Simulation summary

Within PBEsol, PtSn4-type IrSn$_{4}$ (biaxially strained by -3.6% in the (010) plane) (remark: doubtful) is found to have a density of states N(E) averaged over approximately E$_{F}$ ± 0.2 eV of 0.289 states/eV per atom. Within r2SCAN, VS (space group Pnma) (-1.6% strain applied along the [100] axis) is found to have a density of states N(E) averaged over approximately E$_{F}$ ± 0.2 eV of 0.858 states/eV per atom. Li$_{2}$BaCd$_{2}$Ge$_{2}$ (space group R-3m) (+2% axial strain along [1-100] at fixed cross-section) was studied in AM05, where its density of states N(E) averaged over approximately E$_{F}$ ± 0.2 eV equals 0.248 states/eV per atom. ZnSnSeTe (space group I-4m2) was studied in r2SCAN, where its density of states N(E) averaged over approximately E$_{F}$ ± 0.2 eV equals 0.233 states/eV per atom. NbRh5 (space group Cmmm) (-2.4% biaxial strain in the (010) plane, other dimensions held) was studied in PBEsol, where its density of states N(E) averaged over approximately E$_{F}$ ± 0.2 eV equals 0.771 states/eV per atom, its strain energy per atom equals 36.09 meV/atom and its avg. in-plane stress (+ = tension) equals -17.71 GPa. Within MVS, V$_{3}$Ru$_{2}$ (space group P4/mmm) ((110) biaxial strain, ε$_{∥}$ = +2%, ε$_{⊥}$ = 0) is found to have a density of states N(E) averaged over approximately E$_{F}$ ± 0.2 eV of 1.207 states/eV per atom. La$_{2}$RhPt$_{3}$Si$_{4}$ (space group P-4m2) was studied in r2SCAN+rVV10 (remark: doubtful), where its density of states N(E) averaged over approximately E$_{F}$ ± 0.2 eV equals 0.516 states/eV per atom. V$_{3}$N (space group P-6m2) was studied in LDA, where its density of states N(E) averaged over approximately E$_{F}$ ± 0.2 eV equals 1.076 states/eV per atom and its mean carrier speed at the Fermi energy equals 2.307 10⁵ m/s. CePt$_{4}$In (space group F-43m) (biaxially strained by -1% in the (001) plane) was studied in r2SCAN (remark: doubtful: the average over energy may be far from the value at the Fermi level itself, and can even change the other way), where its density of states N(E) averaged over approximately E$_{F}$ ± 0.2 eV equals 0.741 states/eV per atom. Within PBEsol, Ni$_{2}$AuIn$_{2}$ (space group P3m1) (at 16 GPa) is found to have a density of states N(E) averaged over approximately E$_{F}$ ± 0.2 eV of 0.465 states/eV per atom. HgTe (space group P6$_{4}$22) was studied in HSE06, where its density of states N(E) averaged over approximately E$_{F}$ ± 0.2 eV equals 0.015 states/eV per atom. AgSn$_{2}$Se$_{3}$ (space group Immm) (biaxially strained by +1% in the (001) plane) was studied in MS0, where its density of states N(E) averaged over approximately E$_{F}$ ± 0.2 eV equals 0.348 states/eV per atom. FePt$_{4}$Zn (space group P4/mmm) was studied in rev-vdW-DF2, where its density of states N(E) averaged over approximately E$_{F}$ ± 0.2 eV equals 0.614 states/eV per atom, its spin polarization around the Fermi energy equals -15.37 % and its largest local spin magnetic moment μ$_{spin}$ equals 2.883 Bohr magnetons. Zr$_{2}$CoNiSi$_{2}$ (space group C2/m) (+1.5% axial strain along [100] at fixed cross-section) was studied in optB86b-vdW, where its density of states N(E) averaged over approximately E$_{F}$ ± 0.2 eV equals 0.625 states/eV per atom. Pb$_{2}$Cr$_{3}$As$_{2}$O$_{2}$ (space group I-4m2) (biaxially strained by -2% in the (001) plane) was studied in PBEsol, where its density of states N(E) averaged over approximately E$_{F}$ ± 0.2 eV equals 0.603 states/eV per atom, its spin polarization around the Fermi energy equals 40.62 %, its largest local spin magnetic moment μ$_{spin}$ equals 2.650 Bohr magnetons, its strain energy per atom equals 2.128 meV/atom and its avg. in-plane stress (+ = tension) equals -0.637 GPa. Within PBEsol, Au$_{2}$In (space group C2/m) is found to have a density of states N(E) averaged over approximately E$_{F}$ ± 0.2 eV of 0.268 states/eV per atom. Within LDA, Sc$_{5}$CoGa$_{4}$ (space group P4/mmm) is found to have a density of states N(E) averaged over approximately E$_{F}$ ± 0.2 eV of 0.489 states/eV per atom, a spin polarization around the Fermi energy of -4.05 % and a largest local spin magnetic moment μ$_{spin}$ of 0.493 Bohr magnetons. CoNi$_{2}$Si$_{4}$ (space group R-3m) (at the lattice parameters of PtNi$_{2}$Si$_{4}$) was studied in SCAN+rVV10, where its density of states N(E) averaged over approximately E$_{F}$ ± 0.2 eV equals 0.395 states/eV per atom. Ga3SbAs4 (space group P3m1) (on the lattice of Ga3AlAs4) was studied in SCAN, where its density of states N(E) averaged over approximately E$_{F}$ ± 0.2 eV equals 0.325 states/eV per atom. Within SG4, YAu$_{5}$Al$_{2}$ (space group I4/mmm) (at the lattice parameters of YPd$_{5}$Al$_{2}$) is found to have a density of states N(E) averaged over approximately E$_{F}$ ± 0.2 eV of 0.397 states/eV per atom. LuZrN2 (space group P4/mmm) was studied in AM05, where its density of states N(E) averaged over approximately E$_{F}$ ± 0.2 eV equals 0.215 states/eV per atom, its mean carrier speed at the Fermi energy equals 9.307 10⁵ m/s, its G$_{Hill}$ equals 172.1 GPa, its Young's modulus (Voigt–Reuss–Hill average) equals 412.3 GPa, its elastic constant C$_{11}$ equals 445.3 GPa and its elastic constant C$_{12}$ equals 146.2 GPa. Within r2SCAN, In$_{3}$Ag$_{2}$Co$_{2}$Sb$_{3}$ (space group P3m1) (at 4 GPa) is found to have a density of states N(E) averaged over approximately E$_{F}$ ± 0.2 eV of 0.470 states/eV per atom. Within BLYP, Zr$_{2}$PbP (space group P6$_{3}$/mmc) (biaxially strained by -1.5% in the (10-10) plane) (remark: doubtful: the average over energy may be far from the value at the Fermi level itself, and can even change the other way) is found to have a density of states N(E) averaged over approximately E$_{F}$ ± 0.2 eV of 0.742 states/eV per atom. Mn2NiGa3 (space group P4/mmm) was studied in PBEsol+SOC, where its density of states N(E) averaged over approximately E$_{F}$ ± 0.2 eV equals 0.475 states/eV per atom, its largest local spin magnetic moment μ$_{spin}$ equals 2.320 Bohr magnetons and its magnitude of the largest atomic orbital magnetic moment equals 0.021 Bohr magnetons. Within r2SCAN, ScPdLiAl (space group F-43m) (at the lattice parameters of ScNiLiAl) is found to have a density of states N(E) averaged over approximately E$_{F}$ ± 0.2 eV of 0.722 states/eV per atom, a mean carrier speed at the Fermi energy of 3.323 10⁵ m/s, a G$_{Hill}$ of 62.04 GPa, a Young's modulus (Voigt–Reuss–Hill average) of 162.3 GPa, an elastic constant C$_{11}$ of 197.8 GPa and an elastic constant C$_{12}$ of 112.7 GPa. Within vdW-DF-cx, BaHfP$_{2}$ (space group P4/nmm) is found to have a density of states N(E) averaged over approximately E$_{F}$ ± 0.2 eV of 0.079 states/eV per atom. Within rSCAN, B2 CoAl (space group Pm-3m) (remark: doubtful: the average over energy may be far from the value at the Fermi level itself, and can even change the other way) is found to have a density of states N(E) averaged over approximately E$_{F}$ ± 0.2 eV of 0.407 states/eV per atom. Sr$_{2}$Pd$_{4}$As$_{3}$Pb (space group P-4m2) (biaxially strained by -1.5% in the (110) plane) was studied in MS-B86bl, where its density of states N(E) averaged over approximately E$_{F}$ ± 0.2 eV equals 0.521 states/eV per atom and its avg. in-plane stress (+ = tension) equals -1.706 GPa. WNi$_{3}$ (space group P6$_{3}$/mmc) (biaxially strained by +3.6% in the (11-20) plane) was studied in rSCAN, where its density of states N(E) averaged over approximately E$_{F}$ ± 0.2 eV equals 0.828 states/eV per atom. TiPt$_{2}$CoGe$_{2}$ (space group P-6m2) (at 6 GPa) was studied in PBEsol, where its density of states N(E) averaged over approximately E$_{F}$ ± 0.2 eV equals 0.925 states/eV per atom, its spin polarization around the Fermi energy equals -4.87 % and its largest local spin magnetic moment μ$_{spin}$ equals 0.382 Bohr magnetons. Ta$_{3}$NbRu$_{4}$ (space group I4/mmm) (-0.8% strain applied along the [110] axis) was studied in rev-vdW-DF2, where its density of states N(E) averaged over approximately E$_{F}$ ± 0.2 eV equals 0.816 states/eV per atom. LiMoPO (space group Pmma) (biaxially strained by +1.2% in the (100) plane) was studied in revTPSS, where its density of states N(E) averaged over approximately E$_{F}$ ± 0.2 eV equals 0.627 states/eV per atom.